DFT results

One Xe atom in amorphous-phase TiSi2O6 (at one cell's bottleneck, in a ring of 2 Ti, 5 Si and 7 O atoms, centred 1.53 Å from the nearest atom of the undisturbed glass, closest contact Xe to Ti 2.74 Å, at the transition state) was studied in r2SCAN+rVV10 (remark: a learned potential made the glass; bonds of the glass change), where its Bader charge on Xe equals 0.14 e, its maximum atomic displacement of the glass equals 1.48 Å and its glass strain energy equals 1.91 eV.
Within r2SCAN+rVV10, one Xe atom in Si46N32C26H28 model of a-SiCN:H at 21 at% H (at one cell's bottleneck, in a ring of 10 Si, 6 C and 4 N atoms, centred 1.83 Å from the nearest atom of the undisturbed glass, closest contact Xe to H 2.49 Å, at the transition state) (remark: the glass is a bond-switching model) is found to have a Bader charge on Xe of 0.03 e, a maximum atomic displacement of the glass of 1.61 Å and a glass strain energy of 1.05 eV.